1. H-covered Si(001)-2×1, strained by +3.0% in its plane, reaction Si2H6(g) + H* → SiH3* + SiH4(g) (exchange with a surface group; the molecule's Si atom gives one of its own H atoms to the leaving group, and takes the surface's) at a surface Si atom, 2.51 nm² cell: ωB97M-V//r2SCAN+rVV10 (remark: not checked against measurements) adsorption energy before reaction (negative if bound) -0.52 eV, reaction energy (from the separated reactants to the separated products) -0.33 eV, reaction energy (from the separated reactants to the adsorbed products, before desorption) -0.62 eV, desorption energy of the gaseous product 0.29 eV
2. bare α-quartz SiO2(0001), closed by siloxane bridges, reaction MeOH → OMe* + H* (dissociative adsorption), 1.44 nm² cell: rev-vdW-DF2//r2SCAN+rVV10 (remark: not checked against measurements) adsorption energy before reaction (negative if bound) -0.23 eV, reaction energy (from the separated reactants to the product, at the best site found) 1.73 eV